First-principles data

crystal & case & functional & remark & energy of the solute at its most stable segregation site minus that on a substitutional site in bulk NiSi2 [eV] \\
\hline
B substituting for Si at the Σ11 (113)[1-10] symmetric tilt grain boundary in fluorite NiSi2 & one solute atom per 0.72 nm² & r2SCAN & not checked against measurements; the solute relaxes over 1 Å off that site & -1.05 \\